Calculated properties

Within r²SCAN, SrNi6Ga4 (P-6m2) is found to have a volume-specific absorption cross-section σ_abs/V of a small sphere in H₂O (400–700 nm) of 21 μm²/μm³ and a volume-specific absorption cross-section σ_abs/V of a small sphere in H₂O (700–1350 nm) of 5.0 μm²/μm³.
Within r²SCAN, LaRuIrGe2 (I-4m2) is found to have a volume-specific absorption cross-section σ_abs/V of a small sphere in H₂O (400–700 nm) of 14 μm²/μm³ and a volume-specific absorption cross-section σ_abs/V of a small sphere in H₂O (700–1350 nm) of 7.4 μm²/μm³.
Sn4As3P (P4/mmm) was studied in r²SCAN, where its volume-specific absorption cross-section σ_abs/V of a small sphere in H₂O (400–700 nm) equals 7.0 μm²/μm³ and its volume-specific absorption cross-section σ_abs/V of a small sphere in H₂O (700–1350 nm) equals 4.7 μm²/μm³.
YInGe2 (P4/mmm) was studied in r²SCAN, where its volume-specific absorption cross-section σ_abs/V of a small sphere in H₂O (400–700 nm) equals 13 μm²/μm³ and its volume-specific absorption cross-section σ_abs/V of a small sphere in H₂O (700–1350 nm) equals 2.5 μm²/μm³.
Within r²SCAN, In3Sn4 (I4/mmm) is found to have a volume-specific absorption cross-section σ_abs/V of a small sphere in H₂O (400–700 nm) of 4.0 μm²/μm³ and a volume-specific absorption cross-section σ_abs/V of a small sphere in H₂O (700–1350 nm) of 1.1 μm²/μm³.
Within r²SCAN, Sr2Zn3Al4Ge (P-4m2) is found to have a volume-specific absorption cross-section σ_abs/V of a small sphere in H₂O (400–700 nm) of 12 μm²/μm³ and a volume-specific absorption cross-section σ_abs/V of a small sphere in H₂O (700–1350 nm) of 6.5 μm²/μm³.
BaSn2Ge2 (I4/mmm) was studied in r²SCAN, where its volume-specific absorption cross-section σ_abs/V of a small sphere in H₂O (400–700 nm) equals 13 μm²/μm³ and its volume-specific absorption cross-section σ_abs/V of a small sphere in H₂O (700–1350 nm) equals 3.6 μm²/μm³.
Within r²SCAN, Heusler ScPt2Al is found to have a volume-specific absorption cross-section σ_abs/V of a small sphere in H₂O (400–700 nm) of 32 μm²/μm³ and a volume-specific absorption cross-section σ_abs/V of a small sphere in H₂O (700–1350 nm) of 2.4 μm²/μm³.